Calculated properties

Formula	Symmetry	Functional	Calculated minimum direct band gap [eV]
InSiS3	P1	HSE06	3.58
CaSn4Te5	I4/mmm	HSE06	0.55